Calculations on HfBa3O5 [P4/nmm] with r²SCAN yield a volumetric mass density of 6.52 g/cm3 and an E_coh of 6.10 eV/atom.